According to VASP (PBEsol), Si grown at 450 °C and doped with Ga to 10^18.7 cm⁻³ (remark: an upper limit) has a log10 of the compensating charge per cm³ of 12.
According to r²SCAN, Y2AlSi2 (Immm) has a formation energy of -0.77 eV per atom.
At the HSE (33% exact exchange) defect energies in mass action level, ZnTe containing 10^17.8 As atoms/cm³, grown at 1000 °C and anion richness 0.2 (0 = anion-poor, 1 = anion-rich) shows a log10 of the holes per cm³ of 17.68, a log10 of the compensating charge per cm³ of 14.48 and a supersaturation of -1.02 eV.
At the r²SCAN level, rock salt ScN shows a density of 4.30 g/cm³ and a cohesive energy of 6.59 eV/atom. In experiments on it, the density is 4.21 g/cm³ (cubic, theoretical (fully dense) density) and the cohesive energy is 6.7 eV per atom (rock-salt).
According to r²SCAN, ZrMo2O8 (Pmn21) has a magnetic moment of 0.00 μB per atom.
According to r²SCAN, PbLa2S3F2 (P4/nmm) has a theoretical band gap of 1.20 eV.
At the DFT code (PBE-D4) level, zeolitic SiGeO4 (IZA code LAU) under 3 bar at 226 K (pure krypton gas) shows a barrier through the crystal of 7.70 RT and a log10 of the Henry constant in mmol/(g bar) of 2.69.
According to r2SCAN+rVV10, RbK3S4 (C2) has a magnetic moment of 0.00 μB per atom.